Calculated properties

reaction Al(C2H5)3Cl* + ScCp2* → Sc(C2H5)Cp2* + Al(C2H5)2Cl* on Al/Sc-terminated Al3Sc(111) by optB88-vdW//rev-vdW-DF2 (remark: the same calculation in rev-vdW-DF2 missed its lab check; close to its periodic image, so may depend on the cell's size; only an estimate, as no saddle converged) -> E<sub>a</sub> relative to separately adsorbed reactants 0.66 eV
Os<sub>3</sub>Sn<sub>7</sub> (Im-3m), r2SCAN-optimized geometry by HSE06 + Boltzmann transport with a constant mean free path (remark: not checked against measurements) -> orbital MR (B ⊥ I, Bλ = 100 T nm, three-axis average) 4.6 %, orbital MR (B ⊥ I, Bλ = 1000 T nm, three-axis average) 120 %, longitudinal Lorentz-force magnetoresistance Δρ/ρ<sub>0</sub> (three-axis mean, B × mean free path = 100 T nm) 2.9 %, longitudinal Lorentz-force magnetoresistance Δρ/ρ<sub>0</sub> (three-axis mean, B × mean free path = 1000 T nm) 46 %
oxygen vacancy near the interface between nitrided SiO<sub>2</sub> and the polar faces of 4H-SiC, nitrided SiO<sub>2</sub>/4H-SiC(0001) interface 1 (Si face), 4.6 Å into the a-SiO<sub>2</sub>, site coordinated by 2 Si by HSE06 (remark: one site in one model; one charge is only metastable; this method missed its lab check) -> Fermi level above the amorphous SiO<sub>2</sub> VBM at which charge states 0 and -1 have equal formation energy 6.62 eV, (0/-1) charge transition level below the CBM of amorphous SiO<sub>2</sub> 0.85 eV
Si(110), with one H on each top Si atom, etch step (*Si)(*SiH)2SiH + H(g) → (*SiH)2SiH2 + *Si• (H• breaking the Si-Si back bond), 1.25 nm² cell by r2SCAN+rVV10 -> newly formed Si–H bond distance in the product state 1.49 angstrom
cubic indium sesquioxide, Sc dopant on an In site, In site type: 6 × O at mean 2.19 Å, spin polarization 1 μB at q = +1 and 0 μB at q = 0 by HISS (remark: such barriers missed their lab check, and real ones can be far lower) -> classical barrier to electron trapping by the defect in charge state +1, from configuration-coordinate curves 0.38 eV
amorphous Al2O3 with 7.2 OH per nm², C atom (bonded to 3 H and N; one of 2 alike) of intact adsorbed 1,3-dimethylimidazol-2-ylidene, coverage 0.90 per nm² by PBEsol ΔSCF on r2SCAN+rVV10 geometries (remark: one small patch, and a learned potential made the glass; the surface is metastable, as it has a lower form) -> carbon 1s ionisation energy referred to the adsorbate-free surface's vacuum level after calibration against a single measured line 291.63 eV
rutile-type TiO<sub>2</sub> with 1 Zr substituted for Ti per 8 formula units, pseudomorphic (110) layer on IrO<sub>2</sub>, Cm symmetry by PBEsol (remark: not checked against measurements; for one orientation of the dopants; its symmetry isn't settled) -> strain energy relative to the unstrained cell 110.0 meV per formula unit, mean of the two in-plane principal stresses (tension taken as positive) 2.8 GPa, in-plane strain imposed via the basal lattice parameter (positive = tensile) -3.49 %, in-plane strain imposed via lattice parameter c (positive = tensile) 5.83 %
a free-standing (100) film of 3 cation layers cut from β (C2/m) Ga2O3, indexed on a 12.2 × 3.0 × 5.8 Å cell, bare by one-shot HSE06 on r2SCAN+rVV10 orbitals and geometries (remark: this method missed its lab check; the k-mesh can miss a band edge) -> ionisation energy from the bulk band edge (face with the higher vacuum level) 10.22 eV, bulk-based ionization potential (IP) of the surface with lower E<sub>vac</sub> 8.17 eV
La+Nb co-substituted Hf<sub>0.5</sub>Zr<sub>0.5</sub>O<sub>2</sub> with the tetragonal P42/nmc structure (cation-site fractions: 12.5% La, 12.5% Nb), fully relaxed, single Hf<sub>12</sub>Zr<sub>12</sub>La<sub>4</sub>Nb<sub>4</sub>O<sub>64</sub> SQS by PBEsol (remark: not checked against measurements) -> short lattice constant of the pseudocubic cell 5.138 angstrom, intermediate pseudo-cubic cell parameter 5.147 angstrom, longest edge of the pseudocubic cell 5.213 angstrom
amorphous multicomponent oxide with In, Ga and Zn cations in a mole ratio of 1:2:1, Ga atom (bonded to 4 O; 3.19 Å from the defect) at interstitial H (charge +1; as a hydroxyl; nearest metals Ga at 2.4 Å, Ga at 2.4 Å, Ga at 2.7 Å, Ga at 2.8 Å and Ga at 3.2 Å) by r²SCAN (remark: not checked against measurements; a learned potential made the glass; includes a lasting rearrangement of the glass; without the cell's charged background, about 0.2 eV higher per unit of positive charge; with the core hole its sign may differ) -> initial-state gallium 1s core-electron binding energy minus its mean value in the film without defects -0.23 eV, initial-state chemical shift of the Ga 1s XPS binding energy from the same atom's defect-free value -0.08 eV
ZrO<sub>2</sub> in the monoclinic P21/c phase with cation-site fractions of 6.25% Al and 6.25% Sc and a compensating O-site vacancy fraction of 3.12%, fully relaxed, single Zr<sub>28</sub>Al<sub>2</sub>Sc<sub>2</sub>O<sub>62</sub> SQS by r2SCAN+rVV10 -> average clamped static dielectric constant 19.9, lowest principal clamped static permittivity ε^S 16.7, median principal value of the static relative permittivity tensor, constant strain 20.3, maximum principal static dielectric constant, strain-clamped 22.5
hydroxylated monoclinic ZrO<sub>2</sub> (-111) surface with a bridging OH density of 4.5 nm⁻², reaction Ru(PhEt)(Et-chd) → Ru(PhEt)* + Et-chd (Ru(PhEt)(Et-chd) = (1-ethyl-1,4-cyclohexadiene)(ethylbenzene)ruthenium), 1.33 nm² slab cell, gas phase at 10 Pa by transition-state theory on rev-vdW-DF2//r2SCAN+rVV10 (remark: this method missed its lab check on sticking probabilities; a lower path may exist; a structure isn't fully relaxed; with estimated vibrations) -> activation energy of the reaction from the adsorbed state, from the local Arrhenius slope at 250 °C 2.37 eV, log k (base 10, k in s⁻¹) for the surface reaction from the adsorbed state at 250 °C -10.0, log10(k_−1/s⁻¹) for the reverse step at 250 °C -1.8, log10 γ (γ = reaction probability per collision) at 250 °C -20.8
yttrium and tantalum co-doped ZrO<sub>2</sub>, monoclinic P21/c polymorph, 6.25% and 6.25% of cation sites respectively, in-plane lattice fixed to the polar phase's (001) plane at +2% biaxial strain, most stable orientation of this phase, one Zr<sub>28</sub>Y<sub>2</sub>Ta<sub>2</sub>O<sub>64</sub> special quasirandom structure by PBEsol (remark: not checked against measurements) -> total energy relative to the ferroelectric orthorhombic (Pca2_1) film -77.2 meV per formula unit
gaseous Hf(OEt)2, name: diethoxohafnium by ωB97M-V without VV10//ωB97X-D3(BJ) -> μ 2.21 D
hafnium dioxide (Pca2<sub>1</sub>), interstitial N, lowest-energy structure on the migration pathway by PBEsol (remark: depends on the cell's size; a rival form or path lies close; not checked against measurements) -> relaxation volume at charge -3, Fermi level at the top of the valence band 10.9 Å^3, relaxation volume of the defect with charge -3, electron chemical potential at the CBM 5.5 Å^3
amorphous multicomponent oxide with In, Ga and Zn cations in a mole ratio of 4:1:1, Ga atom (with a share of the trapped electrons; neighbours O at 1.86, 1.86 and 1.92 Å; nearest metal In at 2.61 Å; 2.62 Å from the defect) at an O vacancy holding one H (charge -1; as H on metal; the missing O was bonded to 3 In and 1 Ga; nearest metals In at 2.2 Å, In at 2.2 Å, Ga at 2.6 Å, In at 2.9 Å and In at 3.0 Å) by LAK ΔSCF on r2SCAN geometries (remark: not checked against measurements; a learned potential made the glass; metals trap two of the electrons, and in HSE06 such forms are almost never as stable as charge +1; includes a lasting rearrangement of the glass; without the cell's charged background, about 0.2 eV higher per unit of positive charge) -> ΔE<sub>B</sub>(Ga 2p) with respect to the pristine-film Ga average -0.30 eV